Simulation summary

[r²SCAN+U] Mn₂₀Li₇O₄₀ (space group #8): formation enthalpy = -1.99 eV/atom
[r²SCAN] Al2Ge3N4 (space group P21/m): formation enthalpy = -0.66 eV/atom
[r²SCAN+rVV10] Cr₂CaTe₄ (space group #227): formation enthalpy = -0.71 eV/atom
[r²SCAN+rVV10] Ti₂O₇S (space group #66): formation enthalpy = -2.55 eV/atom